Computed values

When Ni on Pd's site in Pd2Si [P-62m] (the lowest of the inequivalent sites) is calculated with PBEsol on r²SCAN geometries (remark: not checked against measurements), the solution energy (against bulk Ni and bulk Pd) is 0.31 eV.